First-principles data

When boundary diffusion of the substitutional-Si/Al-site-vacancy pair along the Σ3 (111) symmetric tilt boundary with [1-10] tilt axis in CsCl-type IrAl is calculated with RPBE (remark: not checked against measurements), the defect formation energy at the boundary minus that of the same defect in bulk IrAl is 0.67 eV.